First-principles data

GeSi5N8 (Pm, monoclinic), Ga substitutional on Si (Ga_{Si}) (site 3 of 5), substitution level 1/10 | DFT-PBE (remark: doubtful: it includes the strain energy of another functional's geometry) | substitutional energy: 3.4 eV
Ni2GeSi (P21) | DFT-PBE | smallest interatomic separation: 2.349 Å
tantalum monophosphide (TaP) (I41md, tetragonal) | DFT-PBEsol (remark: doubtful) | VRH shear modulus G: 127.0 GPa | Young's modulus E in the Hill approximation: 319.6 GPa | C11: 390.6 GPa | C12: 168.8 GPa | C13: 138.3 GPa | C33: 322.9 GPa
CuAl(100) (C2/m, monoclinic), thickness t = 12.9 Å | DFT (LDA) | DOS within ~0.2 eV of E_F: 0.295 states/eV per atom
GeSiO4 (P21, monoclinic) | DFT-PBEsol | cell parameter a: 4.975 Å | length of lattice vector b: 5.014 Å | lattice parameter c: 7.020 Å | mass per unit volume: 3.123 g/cm³ | angle between the a and c axes of the conventional cell: 90.22 degrees
GaInTeSe, 2D sheet | DFT (r2SCAN) | ΔH_f: -0.5 eV atom⁻¹
IrNb3 (Pm-3n, cubic), W substitutional on Nb (W_{Nb}), substitution level 1/24 | PET-OMat-S (machine-learned potential) | substitutional energy: 0.5 eV
AlB2-type TiB2 (P6/mmm), neutral B vacancy, 24-atom cell, B-rich | MS2 (remark: doubtful: it includes the strain energy of another functional's geometry) | energy of formation: 3.7 eV
Cs2SiSe4 (P-1, triclinic), Ga substitutional on Si (Ga_{Si}), substitution level 1/4 | AM05 (remark: doubtful: it includes the strain energy of another functional's geometry) | substitutional energy: 1.0 eV
HfZrBr8 (P2), Te substituting for Br (site 2 of 4), 1 in 32 | PBE+D3(BJ) | substitutional energy: 2.8 eV
SnCs2Br2I4 (I4/mmm, tetragonal) | SevenNet-l3i5+D3(BJ) (machine-learned potential) | VRH shear modulus G: 4.68 GPa | Young's modulus E in the Hill approximation: 12.47 GPa | C11: 21.46 GPa | C12: 7.67 GPa | C13: 9.52 GPa | C33: 15.37 GPa
NiPtGeSi(110) (P4mm, tetragonal), thickness t = 9.4 Å | optB88-vdW (remark: doubtful: it includes the strain energy of another functional's geometry) | specific surface energy: 0.7 J m⁻²
hexagonal trisodium antimonide(0001), thickness t = 4.8 Å | PBE+D3(BJ) | electron affinity: 2.2 eV [observed: Na3Sb (P63/mmc): electron affinity = 2.1 eV]
PtSn3Se4S4 (C2/m, monoclinic) | DFT-PBEsol | volume: 24 A^3/atom
Ti4Si3Ge (Pmmm, orthorhombic), Nb substitutional on Ti (Nb_{Ti}) (site 1 of 2), 12.5% Nb doping | DFT-PBEsol | cell parameter a: 3.596 Å | length of lattice vector b: 4.317 Å | lattice parameter c: 7.561 Å | ⟨d⟩ from the doped site to its 12 NNs: 2.789 Å | volumetric strain based on volume per atom: 0.924 %
HfZrGeTiO8 (I-4, tetragonal), Nb substitutional on Hf (Nb_{Hf}), substitution level 1/4 | DFT-PBE | net spin magnetic moment per cell: 0.998 Bohr magnetons | largest local spin magnetic moment μ_spin: 0.815 Bohr magnetons